{"compound": "amorphous SiO₂ slab with an areal density of 4.1 OH per nm²", "system": "etch step (*O)SiF3 + HCl(g) → *OH + SiClF3(g) (HCl breaking the last Si-O back bond; once the site has reacted with 2 HF), at a site where one Si atom starts bonded to F at 1.57, F at 1.57, F at 1.57, O at 1.59 Å, 1.45 nm² cell", "method": "ωB97M-V//r²SCAN+rVV10 with a CCSD(T) cluster correction", "remark": "not checked against measurements; a better way to the gas may need less; one patch of a glass that a learned potential made; one site of one small amorphous model; the surface is metastable, as it has a lower form", "desorption energy of the gaseous product [eV]": 0.34}
{"compound": "amorphous Si3N4 with 4.3 F and 4.3 NH per nm²", "system": "etch step (*N)2SiF2 + HF(g) + HF(g) → (*N)SiF3 + *NH + HF(g) (HF breaking the Si-N back bond, with a second HF as the proton's relay; once the site has reacted with 1 HF), at the Si that starts bonded to F at 1.58, F at 1.58, N at 1.72 and N at 1.74 Å, whose 1.72 Å bond breaks, 1.16 nm² cell", "method": "rev-vdW-DF2//r²SCAN+rVV10", "remark": "not checked against measurements; a better way to the gas may need less; its edge-sharing tetrahedra may be unusually reactive; one patch of a glass that a learned potential made; one site of one small amorphous model; the surface is metastable, as it has a lower form", "desorption energy of the gaseous product [eV]": 0.73}
{"compound": "H-covered Si(001)-2×1, with its top layer of Ge", "system": "reaction H* + H* → H2(g) (recombinative desorption; both atoms leave one Ge atom) with both atoms from the first of two neighbouring top atoms that aren't dimerised (GeH-H and GeH-H), 2.36 nm² cell", "method": "r²SCAN+rVV10", "remark": "not checked against measurements; includes a rearrangement after desorption", "desorption energy of the gaseous product [eV]": -0.22}
{"compound": "NiAl(110) with 6.5 Cl per nm² on its terrace", "system": "etch step *AlCl2 + *Cl → AlCl3(g) (the Al is an adatom, and takes Cl from the terrace), 0.92 nm² cell", "method": "RPBE//r²SCAN+rVV10", "remark": "not checked against measurements", "desorption energy of the gaseous product [eV]": 0.16, "desorption energy of the gaseous product (from its lowest adsorbed form found) [eV]": 0.60}
{"compound": "hydrogen-terminated silicon (111) with one Si-H bond per top-layer atom", "system": "etch step (*Si)3SiH + I(g) → (*Si)3Si• + HI(g) (I• taking H), 1.15 nm² cell", "method": "HSE06-D3(BJ)//r²SCAN+rVV10", "remark": "not checked against measurements; the product is barely a minimum", "desorption energy of the gaseous product [eV]": 0.30}
{"compound": "hydroxylated monoclinic ZrO2(001), with 7.5 bridging OH per nm²", "system": "reaction O-H* + HfCp(NMe2)3 → O-Hf(C5H5)(NMe2)2* + HNMe2 (first ligand exchange), 1.07 nm² cell", "method": "RPBE//r²SCAN+rVV10", "remark": "not checked against measurements; includes a rearrangement after desorption", "desorption energy of the gaseous product [eV]": -0.18}
{"compound": "Pt(111) at a terrace loading of 3.7 O/nm²", "system": "etch step *PtO + *O → PtO2(g) (the Pt is an adatom, and takes O from the terrace), 1.07 nm² cell", "method": "r²SCAN+rVV10", "remark": "not checked against measurements; a structure isn't fully relaxed; its electronic state is in doubt", "desorption energy of the gaseous product (from its lowest adsorbed form found) [eV]": 3.02}
{"compound": "Al(111) with 3.6 Br per nm² on its terrace", "system": "etch step *AlBr + *Br → AlBr2(g) (the Al is an adatom, and takes Br from the terrace), 1.10 nm² cell", "method": "rev-vdW-DF2//r²SCAN+rVV10", "remark": "not checked against measurements; the open-shell product is less sure", "desorption energy of the gaseous product [eV]": 2.26}